First-principles data

CoPdGe4 (space group R-3m, no. 166) by r2SCAN+rVV10 => density of states within about 0.4 eV of the Fermi level 0.339 states/eV per atom
PtTa2S4Se2, Br substitutional on Se in a sheet, 1 of 10 replaced by GAM => density of states within about 0.4 eV of the Fermi level 0.146 states/eV per atom
Mo2V2S5Te3 (space group P3m1, no. 156), neutral Te vacancy (site 1 of 3), 36 atoms/cell by HSE06 hybrid DFT => density of states within about 0.4 eV of the Fermi level 0.194 states/eV per atom, spin polarisation near the Fermi level 15.81 %, net spin moment of the cell 6.139 μB, largest spin moment on one atom 1.268 μB
Zr5Ti3N4 (space group Pmm2) by HISS => density of states within about 0.4 eV of the Fermi level 0.376 states/eV per atom
MgVGaO4 (space group Imma, no. 74), neutral O vacancy (next to 1 Ga, 1 Mg and 2 V), 28 atoms/cell by DFT (PBEsol) => density of states within about 0.4 eV of the Fermi level 0.365 states/eV per atom, spin polarisation near the Fermi level 85.61 %, net spin moment of the cell 7.947 μB, largest spin moment on one atom 1.558 μB
Ta2MoPd (space group P4/mmm, no. 123), W substitutional on Mo, 1 of 8 replaced by DFT (PBEsol) => density of states within about 0.4 eV of the Fermi level 0.803 states/eV per atom
ScPd14Ag (space group P4/mmm, no. 123), neutral Pd vacancy (site 2 of 5), 32 atoms/cell by DFT (PBEsol) => density of states within about 0.4 eV of the Fermi level 1.167 states/eV per atom
WTi8CrC10 (space group C2/m, no. 12), neutral Ti vacancy (site 2 of 4), 40 atoms/cell by r2SCAN+rVV10 => density of states within about 0.4 eV of the Fermi level 0.280 states/eV per atom, spin polarisation near the Fermi level 11.21 %, net spin moment of the cell 3.608 μB, largest spin moment on one atom 2.029 μB
Nb3S (space group C2), Zr substituting for Nb (4-fold site), 1 in 24 by r2SCAN+SOC => density of states within about 0.4 eV of the Fermi level 0.608 states/eV per atom
SrIrBN (space group P4/nmm), P substituting for N, 1 in 8 by HISS => density of states within about 0.4 eV of the Fermi level 0.303 states/eV per atom
Co2PtNi9 (space group P4/mmm, no. 123) by DFT-LDA => density of states within about 0.4 eV of the Fermi level 1.427 states/eV per atom, spin polarisation near the Fermi level -59.68 %, largest spin moment on one atom 1.715 μB
Mg3ZnIn (space group C2/m) by DFT-LDA => density of states within about 0.4 eV of the Fermi level 0.383 states/eV per atom
Y2VIr3 (space group R-3m, no. 166) by HSE06 hybrid DFT => density of states within about 0.4 eV of the Fermi level 0.360 states/eV per atom
Be17Ta2 (space group R-3m, no. 166), neutral Be vacancy (10-fold site), 38 atoms/cell by WC => density of states within about 0.4 eV of the Fermi level 0.194 states/eV per atom
Mo8Ru (space group I4/mmm, no. 139), neutral Mo vacancy (next to 6 Mo and 2 Ru), 27 atoms/cell by r2SCAN meta-GGA => density of states within about 0.4 eV of the Fermi level 0.730 states/eV per atom
Ru3Co3Ge2Si4 (space group Amm2, no. 38), neutral Ru vacancy (next to 2 Co, 4 Ge, 4 Ru and 4 Si), 36 atoms/cell by AM05 => density of states within about 0.4 eV of the Fermi level 0.573 states/eV per atom, spin polarisation near the Fermi level 1.13 %, net spin moment of the cell 4.357 μB, largest spin moment on one atom 0.584 μB
Ta4Re3Ir (space group Pmmm, no. 47) by r2SCAN meta-GGA => density of states within about 0.4 eV of the Fermi level 0.575 states/eV per atom, shear modulus (Hill average) 133.4 GPa, Young's modulus (Hill average) 347.8 GPa, Poisson's ratio (Hill average) 0.304, longitudinal speed of sound in a polycrystal 5.000 km/s, transverse speed of sound in a polycrystal 2.654 km/s
η-Nb3Cr3C, W substitutional on Nb, 1 of 12 replaced by HSE06 hybrid DFT => density of states within about 0.4 eV of the Fermi level 0.484 states/eV per atom
ordered Cd0.8Hg0.2O (space group C2/m, no. 12) by DFT (PBEsol) => density of states within about 0.4 eV of the Fermi level 0.333 states/eV per atom
CoPdNi6 (space group Cmmm, no. 65), Cu substitutional on Ni (site 3 of 3), 1 of 24 replaced by r2SCAN meta-GGA => density of states within about 0.4 eV of the Fermi level 1.026 states/eV per atom, spin polarisation near the Fermi level -72.44 %, net spin moment of the cell 25.9 μB, largest spin moment on one atom 2.011 μB
Pd2Si (space group P31m, no. 157) by MN12-SX => density of states within about 0.4 eV of the Fermi level 0.150 states/eV per atom
Ta5VSn2 (space group P-4m2, no. 115), Hf substitutional on vanadium, 1 of 4 replaced by r2SCAN+SOC => density of states within about 0.4 eV of the Fermi level 0.985 states/eV per atom
Zr2MnIr2NiAl2 (space group P-4m2), Mo substituting for Zr, 1 in 8 by r2SCAN meta-GGA => density of states within about 0.4 eV of the Fermi level 0.418 states/eV per atom
ordered AlAs0.5Sb0.5 (space group C2/m, no. 12), Se substitutional on Sb, 1 of 18 replaced by DFT (PBEsol) => density of states within about 0.4 eV of the Fermi level 0.365 states/eV per atom
A15 Ti3Ir (space group Pm-3n, no. 223), Pd substitutional on Ti, 1 of 24 replaced by HSE06 hybrid DFT => density of states within about 0.4 eV of the Fermi level 0.799 states/eV per atom
SrCo2GeN (space group Cmcm, no. 63), neutral Co antisite on the Ge site, 30 atoms/cell by r2SCAN+rVV10 (remark: doubtful: the cells may be in different spin or electronic states, so their differences needn't come from the stated change) => density of states within about 0.4 eV of the Fermi level 0.451 states/eV per atom, spin polarisation near the Fermi level 7.70 %, net spin moment of the cell 3.167 μB, largest spin moment on one atom 2.133 μB
Zr2Pt3Se10 (space group P-3m1, no. 164), As substitutional on Se (site 4 of 5), 1 of 30 replaced by GFN1-xTB (tight binding) (remark: doubtful: it relaxed to a cell whose proportions differ from the given one's by over 8%) => density of states within about 0.4 eV of the Fermi level 0.766 states/eV per atom
SnSeTe (space group P21/m) by rVV10 => density of states within about 0.4 eV of the Fermi level 0.300 states/eV per atom
SrMgAg5 (space group I-4m2, no. 119), neutral Ag vacancy (11-fold site), 28 atoms/cell by DFT (PBEsol) => density of states within about 0.4 eV of the Fermi level 0.375 states/eV per atom
HfNi6Ge6 (space group P6/mmm, no. 191) by BEEF-vdW => density of states within about 0.4 eV of the Fermi level 0.581 states/eV per atom
Ni3AuC (space group Pm-3m, no. 221), Cu substitutional on Au, 1 of 8 replaced by DFT (PBEsol) => density of states within about 0.4 eV of the Fermi level 0.858 states/eV per atom, largest spin moment on one atom 0.000 μB
La2Ir4CuSi3 (space group P-4m2, no. 115), neutral Si vacancy (5-fold site), 30 atoms/cell by DFT (PBEsol) => density of states within about 0.4 eV of the Fermi level 0.485 states/eV per atom